PBEsol run on TaMoV2C2 (No. 6) finished: V/N = 11.8 Å3/atom
LDA run on MnCoGe (No. 194) finished: V/N = 11.3 Å3/atom